{"formula": "FeI2", "sg": "P-3m1", "xc": "rev-vdW-DF2", "lattice constant a [Å]": 3.962, "lattice constant c [Å]": 6.700, "density [g/cm³]": 5.645, "mean distance to the nearest neighbour [Å]": 2.803, "mean spacing of the layers [Å]": 6.700, "measured": "a = 4.048, c = 6.764 Å (CdI2 type), density = 5.31 g/cm³ (hexagonal)"}